Simulation summary

r2SCAN+rVV10 predicts that HfO₂ in the orthorhombic Pbcn structure with 6.25% Si substitution on the cation sublattice (clamped to the polar phase's (001) plane at +3% biaxial strain, in its own lowest orientation, one quasi-random Hf30Si2O64 cell) has an average Bader charge per Si atom of 3.32 e, an average Bader charge per Hf atom of 2.74 e and an average Bader charge per O atom of -1.39 e.
r2SCAN+rVV10 predicts that polar o-Hf₀.₅Zr₀.₅O₂ with 6.25% of the cations replaced by Si (clamped to the polar phase's (001) plane at +1% biaxial strain, in its own lowest orientation, one quasi-random Hf15Zr15Si2O64 cell) has an average Bader charge per Si atom of 3.31 e, an average Bader charge per Hf atom of 2.73 e, an average Bader charge per Zr atom of 2.69 e and an average Bader charge per O atom of -1.37 e.
r2SCAN+rVV10 gives polar orthorhombic (Pca21) ZrO2 with Si on 6.25% of the cation sites (clamped to the polar phase's (111) plane at +1% biaxial strain, in its own lowest orientation, one quasi-random Zr30Si2O64 cell) (remark: the best-oriented polar phase is strongly distorted) an average Bader charge per Si atom of 3.30 e, an average Bader charge per Zr atom of 2.69 e and an average Bader charge per O atom of -1.36 e.
r2SCAN+rVV10 gives antipolar orthorhombic (Pbca) ZrO2 with Si on 12.5% of the cation sites, with the dopants filling adjacent cation planes in turn, normal to the polar phase's a axis (stress-free, Zr28Si4O64 cell) an average Bader charge per Si atom of 3.29 e, an average Bader charge per Zr atom of 2.69 e and an average Bader charge per O atom of -1.38 e.